First-principles data

At the r2SCAN+U level, CoPdF6 in R-3 shows a G-modulus of 31.0 GPa, a Young's modulus (Y) of 75.1 GPa, a ν of 0.21, a D_calc of 4.80 g/cm^3, a bulk modulus (K) of 40.0 GPa and an A^U of 2.8.
At the r2SCAN level, La2Mg3Zn2 in C2/m shows a G-modulus of 18.5 GPa, a Young's modulus (Y) of 48.6 GPa, a ν of 0.32, a D_calc of 4.50 g/cm^3, a bulk modulus (K) of 43.8 GPa and an A^U of 3.2.
According to r2SCAN+U, CoFeP2O7 in P1 has a G-modulus of 53.8 GPa, a Young's modulus (Y) of 141 GPa, a ν of 0.31, a D_calc of 3.96 g/cm^3, a bulk modulus (K) of 113 GPa and an A^U of 1.4.
According to r2SCAN, Sc6RhSb2 in P-62m has a G-modulus of 44.4 GPa, a Young's modulus (Y) of 113 GPa, a ν of 0.27, a D_calc of 5.09 g/cm^3, a bulk modulus (K) of 80.6 GPa and an A^U of 0.15.
According to r2SCAN, Hf4GaP in I422 has a G-modulus of 102 GPa, a Young's modulus (Y) of 247 GPa, a ν of 0.21, a D_calc of 12.2 g/cm^3, a bulk modulus (K) of 143 GPa and an A^U of 0.06.
According to r2SCAN, Sr2PdCuAs2 in P-6m2 has a G-modulus of 37.8 GPa, a Young's modulus (Y) of 95.5 GPa, a ν of 0.26, a D_calc of 5.94 g/cm^3, a bulk modulus (K) of 64.8 GPa and an A^U of 0.25.
At the r2SCAN level, YInGa2S6 in C2/c shows a G-modulus of 28.0 GPa, a Young's modulus (Y) of 73.9 GPa, a ν of 0.32, a D_calc of 3.90 g/cm^3, a bulk modulus (K) of 67.5 GPa and an A^U of 0.35.
According to r2SCAN, Zn3Al9S16 in R3m has a G-modulus of 38.7 GPa, a Young's modulus (Y) of 102 GPa, a ν of 0.32, a D_calc of 3.14 g/cm^3, a bulk modulus (K) of 94.7 GPa and an A^U of 0.93.
At the r2SCAN level, YMnIr in Imma shows a G-modulus of 57.2 GPa, a Young's modulus (Y) of 149 GPa, a ν of 0.31, a D_calc of 10.4 g/cm^3, a bulk modulus (K) of 127 GPa and an A^U of 0.60.
At the r2SCAN level, strontium chlorophosphate in P63/m shows a G-modulus of 42.1 GPa, a Young's modulus (Y) of 107 GPa, a ν of 0.27, a D_calc of 4.13 g/cm^3, a bulk modulus (K) of 74.4 GPa and an A^U of 0.08.
According to r2SCAN+rVV10, K8SnSb4 in Fd-3m has a G-modulus of 8.5 GPa, a Young's modulus (Y) of 21.5 GPa, a ν of 0.27, a D_calc of 2.86 g/cm^3, a bulk modulus (K) of 15.5 GPa and an A^U of 0.38.
At the r2SCAN level, Mn2Au5 in C2/m shows a G-modulus of 38.8 GPa, a Young's modulus (Y) of 106 GPa, a ν of 0.37, a D_calc of 15.4 g/cm^3, a bulk modulus (K) of 137 GPa and an A^U of 1.2.
According to r2SCAN, Y4ZnSe3 in I4/mmm has a G-modulus of 44.5 GPa, a Young's modulus (Y) of 111 GPa, a ν of 0.25, a D_calc of 5.63 g/cm^3, a bulk modulus (K) of 74.2 GPa and an A^U of 1.2.
According to r2SCAN, Y4Rh2IrGa in P4/mmm has a G-modulus of 35.9 GPa, a Young's modulus (Y) of 96.9 GPa, a ν of 0.35, a D_calc of 8.27 g/cm^3, a bulk modulus (K) of 107 GPa and an A^U of 0.18.
At the r2SCAN level, Co6Ga5Ge in Cmmm shows a G-modulus of 86.9 GPa, a Young's modulus (Y) of 226 GPa, a ν of 0.30, a D_calc of 9.17 g/cm^3, a bulk modulus (K) of 186 GPa and an A^U of 0.37.
At the r2SCAN level, Sr5Ta4O15 in P-3c1 shows a G-modulus of 72.7 GPa, a Young's modulus (Y) of 186 GPa, a ν of 0.28, a D_calc of 7.27 g/cm^3, a bulk modulus (K) of 135 GPa and an A^U of 0.29.
At the r2SCAN+rVV10 level, cadmium diarsenide in P41212 shows a G-modulus of 21.9 GPa, a Young's modulus (Y) of 57.7 GPa, a ν of 0.32, a D_calc of 5.37 g/cm^3, a bulk modulus (K) of 52.6 GPa and an A^U of 0.25. In experiments on CdAs2 (I4122), the density is 5.8 g/cm³ (directly measured).
According to r2SCAN, BaScPd in P4/nmm has a G-modulus of 6.1 GPa, a Young's modulus (Y) of 16.2 GPa, a ν of 0.33, a D_calc of 4.84 g/cm^3, a bulk modulus (K) of 11.2 GPa and an A^U of 2.5.
At the r2SCAN+rVV10 level, MgHgSe2 in Pna21 shows a G-modulus of 14.2 GPa, a Young's modulus (Y) of 39.0 GPa, a ν of 0.37, a D_calc of 5.79 g/cm^3, a bulk modulus (K) of 51.3 GPa and an A^U of 0.26.
According to r2SCAN, Ni7AlP2 in I4/mmm has a G-modulus of 89.3 GPa, a Young's modulus (Y) of 234 GPa, a ν of 0.31, a D_calc of 7.30 g/cm^3, a bulk modulus (K) of 203 GPa and an A^U of 0.14.
According to r2SCAN, V2FeSi in Ama2 has a G-modulus of 120 GPa, a Young's modulus (Y) of 293 GPa, a ν of 0.22, a D_calc of 6.40 g/cm^3, a bulk modulus (K) of 176 GPa and an A^U of 0.11.
According to r2SCAN+rVV10, HfV2Se6 in C2/m has a G-modulus of 18.1 GPa, a Young's modulus (Y) of 46.6 GPa, a ν of 0.28, a D_calc of 6.15 g/cm^3, a bulk modulus (K) of 30.9 GPa and an A^U of 5.8.
According to r2SCAN+rVV10, C4H7LiO2 in P21/c has a G-modulus of 6.7 GPa, a Young's modulus (Y) of 17.2 GPa, a ν of 0.29, a D_calc of 1.28 g/cm^3, a bulk modulus (K) of 12.7 GPa and an A^U of 1.6.
At the r2SCAN+rVV10 level, CaGa2Sb2 in R-3m shows a G-modulus of 31.1 GPa, a Young's modulus (Y) of 77.3 GPa, a ν of 0.24, a D_calc of 5.11 g/cm^3, a bulk modulus (K) of 50.0 GPa and an A^U of 0.82.